## cubic gallium monophosphide, Ga antisite on the P site (Ga_P), charge 0, spin 1, about C3v symmetry, nucleus: Ga with 4 P at 2.35 to 2.36 Å, 6.05 Å from the atom with the most spin, mean of 3 alike
DD-PBE0 on HSE06 geometries results
remark: the ground state is unsure; the isotropic part lacks core polarization
isotropic ⁶⁹Ga hyperfine coupling a: 11.7 MHz
axial ⁶⁹Ga hyperfine coupling b (A∥ = a + 2b): 1.81 MHz

## Co (Fm-3m), Mn-H pair (Mn on Co's site and interstitial H), 108-site supercell, 1.84 Å apart, sharing 4 host neighbours, H beside 5 Co
DFT-r2SCAN results
magnetic moment of Mn: 3.38 μB
magnetic moment of H: 0.02 μB

## diamond cubic Si (Fd-3m), interstitial Co, charge +1, 2 unpaired electrons, no free-carrier scattering, 1e20 defects/cm³
PBEsol (partly with r2SCAN force constants) + T-matrix and Boltzmann transport results
remark: the same calculation in r2SCAN missed its lab check on dopants that give free carriers; leaves out scattering by the defect's spin or reorientation; sensitive to a small gap between the defect's levels
lattice thermal conductivity at 200 K: 109 W/(m K)
lattice thermal conductivity at 400 K: 55.5 W/(m K)
lattice thermal conductivity at 600 K: 37.8 W/(m K)

## ZnSe (space group F-43m) doped with Ga to 1.4×10²¹ cm⁻³ (6.25% substitution of Zn), periodic dopants in the neutral charge state, lattice vectors of the r2SCAN-relaxed undoped host, spin-orbit effects omitted
LAK on r2SCAN geometries results
remark: not checked against measurements; a negative gap means that bands overlap; its carriers are neither clearly free nor bound
calculated gap between the doped cell's filled and empty bands (at the sampled k-points): -0.154 eV

## an O vacancy with added H near the interface of Al2O3 on GaN(0001), 1.1 Å into the amorphous Al2O3 from interface 2, the N face, (000-1), of GaN against Al2O3
DFT-HSE06 results
remark: one site in one model; the defect moves or rebonds away from this site; a lower structure may be missing; the passivant doesn't stay bonded at the defect; its depth differs with its charge; not checked against measurements
binding energy (positive if bound) relative to a free H atom (Fermi level at the VBM of GaN): 3.28 eV
binding energy (positive if bound) relative to a free H atom (Fermi level at mid-gap of GaN): 1.68 eV

## α-cristobalite SiO2(101) with 4.9 single silanols per nm², reaction O-B(NMe2)2* + H2O → O-B(NMe2)(OH)* + HNMe2 (co-reactant's ligand exchange; following O-H* + B(NMe2)3 → O-B(NMe2)2* + HNMe2; the grafted B is bonded to one O of the surface), 1.63 nm² cell
r2SCAN+rVV10 results
B-O distance at the transition state (a bond that the reaction forms): 2.26 Å
H-O distance at the transition state (a bond that the reaction forms): 1.28 Å
H-N distance at the transition state (a bond that the reaction forms): 1.06 Å
O-H distance at the transition state (a bond that the reaction breaks, shorter of two): 1.14 Å
O-H distance at the transition state (a bond that the reaction breaks, longer of two): 1.71 Å
B-N distance at the transition state (a bond that the reaction breaks): 1.57 Å

## amorphous indium gallium oxide with an atomic In:Ga ratio of 1:5, O atom (bonded to 1 In and 2 Ga; 3.09 Å from the defect) at interstitial H (charge +1; as a hydroxyl; nearest metals Ga at 2.5 Å, Ga at 2.6 Å, In at 2.8 Å, Ga at 2.8 Å and Ga at 2.8 Å)
DFT-r2SCAN results
remark: not checked against measurements; a learned potential made the glass; includes a lasting rearrangement of the glass; without the cell's charged background, about 0.2 eV higher per unit of positive charge; with the core hole its sign may differ
initial-state O 1s binding-energy shift (relative to its element's mean in the defect-free film): -0.05 eV
initial-state O 1s binding-energy shift (relative to the same atom without the defect): -0.44 eV

## amorphous gallium zinc oxide with an atomic Ga:Zn ratio of 1:5, O atom (bonded to 1 Ga and 3 Zn; 3.92 Å from the defect) at interstitial H (charge -1; as a hydroxyl; nearest metals Zn at 2.5 Å, Zn at 2.6 Å, Zn at 2.7 Å, Zn at 2.8 Å and Zn at 2.9 Å)
HSE06 on r2SCAN geometries results
remark: such values missed their lab check; a learned potential made the glass; metals trap two of the electrons, and in HSE06 such forms are almost never as stable as charge +1; includes a lasting rearrangement of the glass
quadrupole coupling C_Q of ¹⁷O: 3.43 MHz